First-principles data

Compound; Case; Method; Remark; Substitution energy E_sub [eV]
cation-ordered rock-salt lithium orthoniobate; Mo atom occupying a Nb lattice site (Mo_{Nb}), 1 of 4 replaced; HSE06 hybrid DFT; doubtful: it includes the strain energy of another functional's geometry; 3.82